First-principles data

At the rev-vdW-DF2 level, the band of the O-H stretch of hydrogen-bonded OH bonded to Ta (one mode per cell) at the reacting site before the step Ta-O-H* + HfCl4 → Ta-O-HfCl3* + HCl (earlier: TaCl5 binds at O-H and loses Cl as HCl, then H2O replaces the grafted group's Cl with OH, releasing HCl (four times)) on α-cristobalite SiO2(101) surface with 4.9 single silanol groups per nm² (1.6 nm² per periodic cell) shows a mean internuclear distance r of the bonds taking part in the stretch of 0.989 angstrom.